DFT results

ErLi2Au3 (space group P4/mmm) was studied in SevenNet-l3i5 (machine-learned potential) (remark: not the ground state; without LO-TO splitting), where its highest phonon wavenumber at q = 0 (without LO–TO splitting) equals 341 cm⁻¹.